r2SCAN+rVV10 with independent particles and HSE06's gap, where absorption reaches 1 per μm predicts that ordered In$_{0.5}$Ga$_{0.5}$Se (space group R3m, No. 160) has an E(α = 1 μm⁻¹) of 1.43 eV.
an independent-particle absorption spectrum (r2SCAN+D4, shifted to HSE06's gap) gives Nb$_{2}$O$_{2}$Br$_{3}$Cl (space group P1, No. 1) (remark: by direct transitions alone, 0.27 eV above the indirect gap) an E(α = 1 μm⁻¹) of 2.11 eV.